Computed values

[SevenNet-l3i5 (machine-learned potential)] Ni2PtAg5 in Cmmm: bulk modulus B0 = 141 GPa
[PET-OMat-S (machine-learned potential)] SrAuCuGe2 in I-4m2: second-order elastic constant C44 = 17.06 GPa, Poisson's ratio from the Hill-averaged bulk and shear moduli = 0.343, longitudinal sound velocity vl (polycrystalline) = 3.467 km s⁻¹, speed of sound (shear waves, polycrystal) = 1.697 km s⁻¹, Debye temperature from elastic constants = 207.1 K
[HISS] Y₂ScGa₉ in P4/mmm: electronic DOS in a window of about ±0.4 eV centered on the Fermi energy = 0.309 states/eV per atom
[DFT-PBEsol] CaPd2Zn2 in I4/mmm, neutral Pd vacancy (4-fold site), 30-atom cell, from the pure elements: energy of formation = 1.63 eV
[LDA (VWN)] ordered Hf₀.₅Zr₀.₅Al₂ in F-43m, neutral Hf vacancy, supercell size: 24 atoms: electronic DOS in a window of about ±0.4 eV centered on the Fermi energy = 0.431 states/eV per atom
[DFT-HSE06] MgBeSe₂ in I-42d, (110) facet, film 10.0 angstroms in thickness: mean nearest-neighbour distance = 2.279 Å, film thickness measured between the outermost atomic centers = 8.517 Å, shortest interatomic contact = 2.132 Å
[vdW-DF2] Cd₂HgO₃ in R-3m, (11-20) facet, film 5.1 angstroms in thickness: γ_surf = 0.88 J/m^2
[DFT-HSE06] MgZn2O3 in Amm2, Fe substituting for Zn (site 3 of 4), 1 in 8: calculated gap between the highest occupied and lowest unoccupied levels = 1.140 eV, total spin magnetic moment of the cell = 4 μ_B, largest on-site spin moment = 3.456 μ_B